Computed values

TiCrN2 (space group P-3m1, no. 164), -1% biaxial strain in the (0001) plane
functional: PBEsol
lattice strain perpendicular to the (0001) planes: 0.764 %

Na2HCl (space group R-3m), -0.8% biaxial strain in the (0001) plane
functional: PBEsol
lattice strain perpendicular to the (0001) planes: 0.465 %

MgZnO2 (space group P3m1, no. 156), +1.5% biaxial strain in the (0001) plane
functional: PBEsol
lattice strain perpendicular to the (0001) planes: -1.111 %

W3MoS3Se5 (space group P3m1, no. 156), -1.2% biaxial strain in the (0001) plane
functional: PBE+D3(BJ)
lattice strain perpendicular to the (0001) planes: 0.451 %

HfSSe (space group P3m1, no. 156), +0.5% biaxial strain in the (0001) plane
functional: PBE+D3(BJ)
lattice strain perpendicular to the (0001) planes: -0.199 %

NbSiC2 (space group P3m1, no. 156), -2% biaxial strain in the (0001) plane
functional: PBE
lattice strain perpendicular to the (0001) planes: 1.141 %

BaMg2P2 (space group P-3m1), +1.5% biaxial strain in the (0001) plane
functional: PBEsol
lattice strain perpendicular to the (0001) planes: -0.874 %

Si2GeSn (space group P3m1, no. 156), +1.5% biaxial strain in the (0001) plane
functional: PBE
lattice strain perpendicular to the (0001) planes: -0.433 %

TaNbCo4 (space group P-6m2), -1.6% biaxial strain in the (0001) plane
functional: PBE
lattice strain perpendicular to the (0001) planes: 1.273 %

BaCd2CSe (space group P3m1), +1% biaxial strain in the (0001) plane
functional: PBE
lattice strain perpendicular to the (0001) planes: -0.688 %

Ni2CuSn (space group P3m1, no. 156), -1.5% biaxial strain in the (0001) plane
functional: PBE
lattice strain perpendicular to the (0001) planes: 1.132 %

Mo2SSe2Te (space group P3m1, no. 156), +0.5% biaxial strain in the (0001) plane
functional: rev-vdW-DF2
lattice strain perpendicular to the (0001) planes: -0.224 %

GaAl2As3 (space group P3m1, no. 156), -2.4% biaxial strain in the (0001) plane
functional: PBEsol
lattice strain perpendicular to the (0001) planes: 1.325 %

Mg2ZnO3 (space group P-3m1), -1.2% biaxial strain in the (0001) plane
functional: LDA
lattice strain perpendicular to the (0001) planes: 0.674 %

BaMg2Bi2 (space group P-3m1), +3% biaxial strain in the (0001) plane
functional: PBE
lattice strain perpendicular to the (0001) planes: -1.940 %

Hf5Ga3 (space group P6_3/mcm, no. 193), +2.4% biaxial strain in the (0001) plane
functional: r2SCAN
lattice strain perpendicular to the (0001) planes: -1.432 %